Calculated properties

In₅MgCa₄ (P4/mmm)
functional: r2SCAN
volume: 27.1 Å3/atom

Zn₂Y (Fd-3m)
functional: r2SCAN
volume: 18.8 Å3/atom